Calculated properties

Task: estimate the r2SCAN+rVV10 result for PtSe2 (0001) [P-3m1] on BeO (11-20) [P6_3mc].
Answer: shortest distance across 2.98 Å and interface dipole -0.125 eV

Task: estimate the r2SCAN+rVV10 result for the PtSe2/WSeTe vdW heterojunction.
Answer: binding energy 16.4 meV/Å², spacing 3.69 Å and interface dipole 0.215 eV

Task: estimate the r2SCAN meta-GGA result for Ni6Ca2P5 (I4/mmm, #139).
Answer: bulk modulus 138 GPa

Q: What does r2SCAN+rVV10 with HSE06 band edges give for I-42m Cu2CdGeSe4(001) on Fm-3m Rb2Te(110)?
A: The valence offset (film less substrate) is 0.283 eV and the conduction offset (film less substrate) is -1.41 eV.

Task: estimate the r2SCAN+rVV10 with HSE06 band edges result for the GaP (111)B [F-43m]/RbHoS2 (0001) [R-3m] heterojunction (remark: 4f levels left out).
Answer: valence offset (film less substrate) 0.962 eV and conduction offset (film less substrate) 0.0189 eV

Q: What does r2SCAN+rVV10 give for Mn2Au (001) [I4/mmm] on LuTaO4 (11-1) [P2/c] (remark: this method failed a lab check: work of separation)?
A: The work of separation is 1.14 J/m².

Task: estimate the r2SCAN+rVV10 with HSE06 band edges result for the SnSb2Te4 (0001) [R-3m]/Ca2SnO4 (010) [Pbam] heterojunction.
Answer: valence offset (film less substrate) 2.34 eV and conduction offset (film less substrate) -1.91 eV

Q: What does r2SCAN+rVV10 give for FeP2 (001) [Pnnm] on Ta3N5 (001) [Cmcm], coincidence cell 3?
A: The work of separation is 2.26 J/m², the shortest distance across is 1.74 Å and the interface dipole is 1.18 eV.

Task: estimate the r2SCAN+rVV10 with HSE06 band edges result for the TlI (001) [Cmcm]/AlGaAs2 (100) [P-4m2] [zincblende (110)] heterojunction.
Answer: valence offset (film less substrate) -1.13 eV and conduction offset (film less substrate) -0.631 eV

Task: estimate the HSE06 + SOC result for the AlP/GaAs0.5P0.5 heterojunction, (110) orientation, at the in-plane lattice constant of Al0.9375Ga0.0625P.
Answer: electron barrier from the first layer into the second 0.546 eV, hole barrier from the first layer into the second -1.01 eV, theoretical first layer's gap 2.25 eV and theoretical second layer's gap 1.79 eV

Task: estimate the r2SCAN+rVV10 result for MgWO4 (110) [P2/c] on BaTiF6 (01-12) [R-3m].
Answer: work of separation 1.24 J/m², shortest distance across 2.03 Å and interface dipole 2.15 eV

Task: estimate the r2SCAN+rVV10 result for P-4m2 CdZnTe2(100) [zincblende (110)] on P63/mmc MoTe2(0001), fit 2.
Answer: work of separation 0.228 J/m², shortest distance across 3.76 Å and interface dipole 0.0743 eV

Measurements on Ru on Si find a Schottky barrier for electrons of 0.77 eV (n-type Si, polycrystalline metal, C-V).
Task: estimate the r2SCAN with HSE06 band edges result for Ru on Si(111).
Answer: electron barrier 0.597 eV and hole barrier 0.522 eV

Task: estimate the r2SCAN+rVV10 with HSE06 band edges result for the BeTe (110) [F-43m]/SrCuAs (10-10) [P6_3/mmc] heterojunction.
Answer: valence offset (film less substrate) -1.29 eV and conduction offset (film less substrate) 0.574 eV

Q: What does r2SCAN with HSE06 band edges give for TiSi2/BAs (110) (remark: this method failed a lab check: a barrier's change between two contacts on one III–V crystal; this method failed a lab check: a barrier's change between two nitrides or other such compounds on Si or Ge)?
A: The electron barrier is 1.33 eV and the hole barrier is 0.429 eV.

Q: What does HSE06 with r2SCAN's spin-orbit shift give for the GeS/PtSSe vdW heterojunction?
A: The theoretical lower sheet's gap is 2.11 eV and the theoretical upper sheet's gap is 2.38 eV.

Task: estimate the r2SCAN+rVV10 result for SrBiO3 (011) [P2_1/c] on 4H SiC (10-10).
Answer: work of separation 3.18 J/m², shortest distance across 1.36 Å and interface dipole -1.58 eV

Q: What does HSE06 + SOC give for the InAs0.5Sb0.5/InSb heterojunction, (001) orientation, at the in-plane lattice constant of InAs0.5Sb0.5?
A: The theoretical second layer's gap is 0.117 eV.

Q: What does r2SCAN+rVV10 give for PtSe2 (0001) [P-3m1] on TbMg (110) [Pm-3m]?
A: The work of separation is 2.01 J/m², the shortest distance across is 2.52 Å and the contact potential is 1.28 eV.

Q: What does r2SCAN+rVV10 with HSE06 band edges give for a film of Cu (100) [Fm-3m] on Cu3VS4 (100) [P-43m] (remark: this method failed a lab check: a barrier's change between two metals on one substrate)?
A: The electron barrier is 0.539 eV and the hole barrier is 1.46 eV.

Task: estimate the r2SCAN+rVV10 with HSE06 band edges result for a film of Ag (110) [Fm-3m] on BaTe2 (112) [I4/mcm] (remark: this method failed a lab check: a barrier's change between two metals on one substrate).
Answer: electron barrier 0.784 eV and hole barrier 0.296 eV

Task: estimate the r2SCAN+rVV10 with HSE06 band edges result for the MgAl2Se4 (0001) [R-3m]/Ca2SnO4 (010) [Pbam] heterojunction.
Answer: valence offset (film less substrate) 1.83 eV and conduction offset (film less substrate) -0.689 eV

Task: estimate the r2SCAN+rVV10 with HSE06 band edges result for PtS2 on MoTe2 (remark: this method failed a lab check: barrier for holes).
Answer: hole barrier from the lower sheet into the upper 1.67 eV

Task: estimate the r2SCAN+rVV10 with HSE06 band edges result for ZrSe2 on WSeTe (remark: unreliable, as it has next to no gap; this method failed a lab check: barrier for holes).
Answer: hole barrier from the lower sheet into the upper 0.957 eV

Q: What does r2SCAN+rVV10 give for Sb (01-15) [R-3m] on MnBi (10-11) [P6_3/mmc]?
A: The work of separation is 1.17 J/m², the shortest distance across is 2.69 Å and the contact potential is 0.593 eV.

Q: What does r2SCAN+rVV10 give for P4/mmm K2PtCl4(001) on I-42d CuInSe2(110), fit 2?
A: The work of separation is 0.304 J/m², the shortest distance across is 2.68 Å and the interface dipole is -2.21 eV.

Q: What does r2SCAN meta-GGA give for Cu3Si (P63/mmc)?
A: The shear modulus is 62 GPa and the Young's modulus is 166 GPa.

Q: What does r2SCAN+rVV10 with HSE06 band edges give for R3m InSe(0001) on P4mm BaTiO3(100)?
A: The valence offset (film less substrate) is 1.57 eV and the conduction offset (film less substrate) is -0.595 eV.

Q: What does r2SCAN+rVV10 give for BaSrTi2O6 (100) [I4mm] [perovskite (110)] on CaF2 (110) [Fm-3m]?
A: The work of separation is 1.17 J/m², the shortest distance across is 2.08 Å and the interface dipole is 2.08 eV.

Task: estimate the r2SCAN+rVV10 result for SrBi2O4 (100) [C2/m] on SiO2 (01-11) [P3_221].
Answer: shortest distance across 1.59 Å

Task: estimate the r2SCAN+rVV10 with HSE06 band edges result for the InSe (0001) [R3m]/CuGaSe2 (101) [I-42d] heterojunction.
Answer: valence offset (film less substrate) -0.371 eV and conduction offset (film less substrate) -0.610 eV

Q: What does r2SCAN+rVV10 give for YbPd (110) [Pm-3m] on InAs (110) [F-43m]?
A: The shortest distance across is 2.54 Å and the interface dipole is -1.08 eV.